cubic KVCl6 in F-43m, +1% uniaxial strain along [111] | SevenNet-0 (machine-learned potential) | energy relative to the unstrained structure 0.083 meV atom⁻¹ | uniaxial normal stress (compression negative) 0.087 GPa